Calculated properties

| compound | space group | system | theory | result |
|---|---|---|---|---|
| La2Au4ZnSi3 | P-4m2 | - | r2SCAN meta-GGA | principal component of the electric field gradient at the lanthanum site 5.02 ×10²¹ V/m²; lanthanum electric field gradient (EFG) asymmetry parameter 0.83; La quadrupolar coupling constant C_Q (absolute value) 25.0 MHz; highest NQR transition frequency for La 4.96 MHz; principal component of the electric field gradient at the zinc site -2.55 ×10²¹ V/m²; zinc electric field gradient (EFG) asymmetry parameter 0.00 |
| Y₄Se₃ | R3̄m | - | r²SCAN+rVV10 | shortest Y–Se bond length 2.81 angstrom |
| CrMnGaC | P6₃mc | - | r2SCAN meta-GGA | avg. Bader vol. (Cr) 9.4 Å^3; avg. Bader vol. (Mn) 10.1 Å^3; avg. Bader vol. (Ga) 16.8 Å^3; avg. Bader vol. (C) 9.8 Å^3 |
| CoGa₃ | Pnma | - | r2SCAN meta-GGA | principal component of the electric field gradient at the cobalt site -1.17 ×10²¹ V/m²; cobalt electric field gradient (EFG) asymmetry parameter 0.99; Co quadrupolar coupling constant C_Q (absolute value) 11.9 MHz; highest NQR transition frequency for Co 2.27 MHz |
| Hf₃MnCo₂ | P4/mmm | - | r2SCAN meta-GGA | C11 299 GPa; C12 87.9 GPa; C13 93.8 GPa; C33 274 GPa; C44 65.6 GPa; C66 72.1 GPa |
| barium manganese arsenide | I4/mmm | - | HSE06 hybrid DFT | calculated minimum vertical gap between the valence and conduction bands 1.33 eV |
| Ce₃Si₂S₈Br | C2/c | - | r2SCAN meta-GGA | formation energy per atom -1.8 eV per atom |
| TiRhPdAl | I4̄m2 | - | r2SCAN meta-GGA | unscreened Drude ħω_p 2.42 eV; lowest bare plasma energy over all polarisations 1.90 eV; energy of the lowest plasmon mode 13.06 eV; fraction of incident sunlight absorbed by an opaque specimen 47 %; visible transmittance T_vis at a film thickness of 10 nm 21 %; hyperbolic bandwidth 0.00 eV |
| LaAu₂InAl | P4/nmm | - | r2SCAN meta-GGA | C11 136 GPa; C12 59.0 GPa; C13 83.8 GPa; C33 124 GPa; C44 37.2 GPa; C66 30.1 GPa |
| Hf₂TiRu | P4/mmm | - | r2SCAN meta-GGA | bulk modulus 138 GPa |
| Y2In3NpTe6 | C2/m | 237Np Mössbauer spectrum | r²SCAN+rVV10 | Np Mössbauer shift δ (w.r.t. NpAl₂) 24 mm/s |
| Sr₂TaNiS₅ | P2₁ | - | r2SCAN meta-GGA | shortest Ni–S bond length 2.19 angstrom; shortest Ta–S bond length 2.37 angstrom; shortest Sr–S bond length 2.89 angstrom |
| MgAlF₅ | P2₁2₁2₁ | - | r²SCAN + spin-orbit coupling | VB spin splitting 5 meV; energy separation of the spin-split conduction bands 0.00 meV |
| CuInCr₄Te₈ | F4̄3m | - | r²SCAN+rVV10 | bulk modulus 59 GPa |
| C₁₄H₂₈CoN₂O₁₂ | P1̄ | - | r²SCAN+U+rVV10 | C11 27.8 GPa; C12 8.6 GPa; C13 12.5 GPa; C22 35.7 GPa; C23 30.7 GPa; C33 68.2 GPa |
| YMg₂GaGe₂ | Pmc2₁ | - | r2SCAN meta-GGA | position of the reflectivity dip 700 nm; reflectance at the dip 55 % |